Computed values

r²SCAN run on hexagonal intermetallic LaY2Mg6 in P6/mmm finished: volume = 27.1 Å³/atom